Simulation summary

According to r2SCAN + SOC, mobile electrons in ZnSr2N2 in I4/mmm, No. 139 (remark: The undoped crystal's own electrons and holes change the coefficient by 10 μV/K or more up to 10¹⁸ per cm³ at 900 K, and the second set's often at heavier doping and lower temperature too. Those values hang on the gap, and on giving electrons and holes the same relaxation time. r2SCAN usually makes a gap too narrow. HSE06 gives these bands a gap of 1.64 eV) has a maximum PF/τ at 300 K of 24 ×10¹⁰ W/(m K² s), a maximum PF/τ at 600 K of 67 ×10¹⁰ W/(m K² s) and a maximum PF/τ at 900 K of 100 ×10¹⁰ W/(m K² s).

According to r2SCAN + SOC, valence-band holes in Mg2AsPO7 in Cm, No. 8 has a maximum PF/τ at 300 K of 8.7 ×10¹⁰ W/(m K² s), a maximum PF/τ at 600 K of 13 ×10¹⁰ W/(m K² s) and a maximum PF/τ at 900 K of 15 ×10¹⁰ W/(m K² s).